| formula | symmetry | system | functional | remark | net magnetic moment μ [μ_B/atom] |
|---|---|---|---|---|---|
| Fe2Sb2O7 | C2/m | on the lattice of Fe2As2O7 | HSE06 | doubtful: it relaxed to a cell whose proportions differ from the given one's by over 8% | 0.7 |
| FrOsF6 | R-3m, No. 166 | -2% biaxial strain in the (10-10) plane | r2SCANh | - | 0.4 |